Calculated properties

## SiF₂CH₃* → SiFCH₃* + F* on the Si-terminated Mo₅Si₃(110) surface
RPBE//rev-vdW-DF2 results
remark: not checked against measurements
reaction energy (each species adsorbed separately): 0.02 eV